With PBEsol+DMFT, we obtain for La3RhAl3Sn2 [P-62m] a calculated bandgap of 0.00 eV. Calculations on Hf5TiRh8In2 [P2/m] (+1.2% biaxial strain in the (100) plane) with DFT-r2SCAN yield a length of lattice vector a of 7.872 Å, a b-axis lattice constant of 4.563 Å, a unit cell dimension c of 8.149 Å, a ρ of 12.13 g/cm3, an avg. NN distance r_NN of 2.672 Å and a minimum distance from In to its nearest neighbors of 2.774 Å. Calculations on Fe13Ge3 [Pm-3m] (ε_biax = -0.75% in the (001) plane) with DFT-r2SCAN (remark: doubtful) yield an energy relative to the unstrained structure of -0.032 meV per atom and an average in-plane normal stress (+ tensile, − compressive) of 0.003 GPa. Calculations on Mo2W2PdPt7 [Pmm2] (ε_biax = -0.75% in the (001) plane) with DFT-r2SCAN yield a length of lattice vector a of 2.744 Å, a b-axis lattice constant of 3.933 Å, a unit cell dimension c of 16.68 Å, a ρ of 18.74 g/cm3, an avg. NN distance r_NN of 2.731 Å and a minimum distance from Pt to its nearest neighbors of 2.712 Å. With DFT-HSE06, we obtain for AgFe4MnSe8 [F-43m] (remark: not the ground state; doubtful: it includes the strain energy of another functional's geometry) an E_form of -0.41 eV/atom. With DFT (LDA), we obtain for tetramanganese nitride (Mn4N) [Pm-3m] (ε_biax = -1.5% in the (110) plane) a DOS within ~0.2 eV of E_F of 0.905 states/eV per atom, an electron spin polarization in an energy window around E_F of 52.26 %, a highest spin magnetic moment among all atomic sites of 2.513 μ_B, a magnetocrystalline anisotropy energy (MAE, easy axis positive) of 0.003 meV per atom, an E_MCA/V (easy axis positive) of 0.055 MJ/m³ and a M_orb for the most magnetic atomic species of 0.015 μ_B. Experiment gives Mn4N (Pm-3m) a magnetic anisotropy constant of 0.22 MJ/m³ (uniaxial Ku, epitaxial (100) film on MgO(001) or SrTiO3(001), c/a 0.99, molecular beam epitaxy film). Experiment gives unstrained Mn4N (perovskite type, Pm-3m) an ordered moment of 0.9 μB (for Mn, Mn(f) site, antiparallel to Mn(e)). Calculations on silver aluminium sulfide (AgAlS2) [Amm2] (at the lattice parameters of AgAlSe2) with DFT-r2SCAN yield an avg. NN distance r_NN of 2.310 Å and a S-site bond length averaged over the 4 nearest neighbours of 2.581 Å. With r2SCAN+D3(BJ), we obtain for Te4As3PSe2 [Cm] (remark: doubtful: it includes the strain energy of another functional's geometry) an E_form of 0.03 eV/atom. Calculations on HfNb9 [P4/mmm] with MACE-MPA-0 (machine-learned potential) yield a cell volume per atom of 18.7 Å3/atom. Calculations on Ti6P3Se4S2 [C2/m] with BEEF-vdW yield a cell volume per atom of 19.6 Å3/atom. With DFT-HSE06, we obtain for Ga2AlN2P [P3m1] (at a pressure of 20 GPa) a DOS within ~0.2 eV of E_F of 0.065 states/eV per atom. With DFT-PBEsol, we obtain for CrFeIr2 [Pmmm] (+2% biaxial strain in the (001) plane) (remark: doubtful) a magnetic moment of 0.51 μB per atom. With DFT-r2SCAN, we obtain for Sn5SSe3Te [R3m] (at the lattice parameters of Pb5SSe3Te) an avg. NN distance r_NN of 2.925 Å and a Sn-site bond length averaged over the 6 nearest neighbours of 3.117 Å. With DFT-r2SCAN, we obtain for vanadium monosulfide (VS) [Pnma] (ε_biax = -2.4% in the (010) plane) a DOS within ~0.2 eV of E_F of 0.847 states/eV per atom and an average in-plane normal stress (+ tensile, − compressive) of -7.775 GPa. Calculations on In2Al2NSb3 [Pmm2] with DFT-r2SCAN yield a ρ of 5.268 g/cm3, an avg. NN distance r_NN of 2.361 Å, a length of lattice vector a of 4.271 Å, a b-axis lattice constant of 8.505 Å, a unit cell dimension c of 5.753 Å and a Sb-site bond length averaged over the 4 nearest neighbours of 2.749 Å. Calculations on CrPt4 [I4/m] with EV93 (remark: not the ground state) yield a DOS within ~0.2 eV of E_F of 1.431 states/eV per atom, an electron spin polarization in an energy window around E_F of 37.24 % and a highest spin magnetic moment among all atomic sites of 2.816 μ_B. Calculations on C7H6FN3O4S2 [P1] with r2SCAN+D3(BJ) (remark: doubtful: the cell isn't fully relaxed) yield a calculated minimum direct band gap of 3.844 eV. With DFT (LDA), we obtain for Sn4HfS4Se6 [P3m1] an electron effective mass of 0.41 mₑ. With PET-OMat-S (machine-learned potential), we obtain for CrPt5 [P4/mmm] (-1% biaxial strain in the (001) plane) an energy relative to the unstrained structure of 2.486 meV per atom and an average in-plane normal stress (+ tensile, − compressive) of -2.770 GPa. With M08-HX, we obtain for Sr2TeSe2 [I4/mmm] (at a pressure of 4 GPa) a calculated minimum direct band gap of 4.526 eV. With PET-MAD-S 1.6 (machine-learned potential), we obtain for Cu6Hf2TiAs6 [P-31m] a cell volume per atom of 16.6 Å3/atom. With DFT-r2SCAN, we obtain for Pb7S2SeTe4 [R3m] (remark: doubtful) an electron effective mass of 0.21 mₑ. With DFT (LDA), we obtain for Zr6RuGa2 [P-62m] a DOS within ~0.2 eV of E_F of 0.950 states/eV per atom. With PET-OMAD-S+D3(BJ) (machine-learned potential), we obtain for C3Br5AuClN [P21/m] a lowest zone-centre optic mode frequency (negative when imaginary) of 18.60 cm^-1. With OFR2, we obtain for SrNi3O4 [Pm-3n] (at the lattice parameters of CaNi3O4) a DOS within ~0.4 eV of E_F of 0.345 states/eV per atom and a highest spin magnetic moment among all atomic sites of 0.000 μ_B. With r2SCAN+D3(BJ), we obtain for Br3F [Cmc21] an electron effective mass of 0.65 mₑ. With DFT-r2SCAN, we obtain for BaRu2Ga5 [Immm] (on the lattice of BaCo2Ga5) an avg. NN distance r_NN of 2.545 Å and a Ru-site bond length averaged over the 7 nearest neighbours of 2.500 Å. Calculations on Hf3Ge2 [P4/mbm] with DFT-r2SCAN yield a length of lattice vector a of 7.115 Å, a unit cell dimension c of 3.704 Å, a ρ of 12.06 g/cm3, an avg. NN distance r_NN of 2.702 Å, a minimum distance from Ge to its nearest neighbors of 2.630 Å and a longest Ge bond length in the first coordination shell of 2.843 Å. Experimentally, it has a = 7.06, c = 3.72 Å (U3Si2 type). Calculations on PdPt5 [C2/m] (ε = -2.25% along [010], all other strain components zero) with EAM (force field) yield an energy relative to the unstrained structure of 9.969 meV per atom and a uniaxial stress (+ tensile, − compressive) of -9.837 GPa. Calculations on Cs4Ca4AsPSb2 [Aem2] (at a pressure of 4.5 GPa) with PBE0 yield a calculated bandgap of 3.02 eV. Calculations on AgNaIn2Te4 [I-42m] with PET-OMat-S (machine-learned potential) yield an E_form of -0.43 eV/atom. With HSE06+D3(BJ), we obtain for C4H6N4O3S2 [P-1] a calculated bandgap of 4.42 eV.